crystal & symmetry & system & theory & remark & result \\
\hline
spinel ZnGa2O4 & Fd-3m & Nb_Zn defect, 1 in 4 & DFT-PBEsol & doubtful: the moment doesn't fit the electron count, so bands are partly filled on this k-mesh & calculated widest gap near the Fermi level 2.280 eV; calculated gap between filled and empty levels 0.000 eV \\
UO3 & P2_12_12_1 & Se_O defect (site 1 of 3), 1 in 24 & DFT-HSE06 & doubtful: it includes the strain energy of another functional's geometry & substitution energy 4.62 eV \\
HfGe2Si3N8 & C2/m & - & DFT-r2SCAN & - & lattice constant a 10.01 Å; lattice constant b 5.747 Å; lattice constant c 5.782 Å \\
RhPtPd4 & - & slab cut parallel to the (001) plane, about 13 Å thick (on the ordered crystal's own axes), with Ag for the outermost Pd & DFT-r2SCAN & - & calculated band gap 0.00 eV \\
Zr4C2NO & Cmmm & - & DFT-HSE06 & - & bulk modulus 242 GPa \\
PtGe2 & Fm-3m & - & BLYP & doubtful: it includes the strain energy of another functional's geometry & formation energy -0.18 eV/atom \\
MgZr2Pd9 & P4/mmm & neutral Mg_Pd defect (site 2 of 4), 24-atom cell, from the pure elements & SevenNet-0 (machine-learned potential) & - & formation energy 0.45 eV \\
Mg2InGa & P4/mmm & Zn_In defect, 8.33% Zn & DFT-r2SCAN & doubtful: the k-mesh, or the interpolation on it, may be too coarse & lattice constant a 3.136 Å; lattice constant c 8.321 Å; mean distance from the doped site to its 12 nearest neighbours 3.103 Å; change in volume per atom -0.891 % \\